DFT results

Task: estimate the DFT (LDA) result for Cs₂InH₅ (space group P4/mmm).
Answer: theoretical Eg 1.25 eV